| formula | symmetry | case | method | remark | result |
|---|---|---|---|---|---|
| Cu2CdSnTe3S | Cm | point defect Sb_Sn | r²SCAN+rVV10 with HSE06 band edges | - | zero phonon line (hole capture at charge 0) 0.39 eV; relaxation energy (hole capture at charge 0) 0.12 eV; mean phonon energy (hole capture at charge 0) 19 meV; lower bound on the Huang Rhys factor (hole capture at charge 0) 6.4; classical barrier to nonradiative capture (hole capture at charge 0) 0.15 eV; emission peak if radiative (hole capture at charge 0) 0.27 eV |
| Bi10Mo3O24 | C2 | point defect V_Bi, site 4c at 0.24 0.48 0.81 | r²SCAN with HSE06 band edges | further charges may be stable | zero phonon line (electron capture at charge +1) 2.15 eV; relaxation energy (electron capture at charge +1) 1.39 eV; mean phonon energy (electron capture at charge +1) 83 meV; classical barrier to nonradiative capture (electron capture at charge +1) 0.10 eV |